{"compound": "α-quartz SiO2(0001) with 9.7 geminal silanols per nm²", "system": "band of the Si-O stretch of OH bonded to Si (the higher in wavenumber of 2 such; one mode per cell), slab model with a cell area of 1.4 nm²", "method": "PBEsol", "remark": "such values missed their lab check in r2SCAN+rVV10", "harmonic wavenumber [cm-1]": 937}